Simulation summary

Crystal  Space group  System  Theory  Remark  Result
AlIn2As3(001)  I-4m2  outermost layer a half layer of In, subsurface As and In, from the bulk band edges  r2SCAN+rVV10  -  electron affinity (EA) 3.91 eV
zinc-blende GaAs  F-43m  interstitial Ti, in the growth that favours it most  r2SCAN with HSE06 band edges  further charges may be stable  defect formation energy E^f for a mid-gap Fermi level 2.81 eV
diamond cubic elemental silicon  Fd-3m  Ge_Si–Al_Si center  r²SCAN  -  lowest energy found at a separation of 3.85 Å relative to the nearest-neighbor pair (charge state -1) 0.08 eV; lowest energy found at a separation of 4.52 Å relative to the nearest-neighbor pair (charge state -1) 0.06 eV; lowest energy found at a separation of 5.45 Å relative to the nearest-neighbor pair (charge state -1) 0.06 eV
niobium monoarsenide (NbAs)  I41md  (101)-oriented surface, outermost layer a half layer of As, subsurface Nb and, on the other side, outermost layer a half layer of As, subsurface As and Nb  r²SCAN  -  average surface energy 2.21 J/m2; average of the principal surface stresses (mean of both faces, tension positive) 1.5 N/m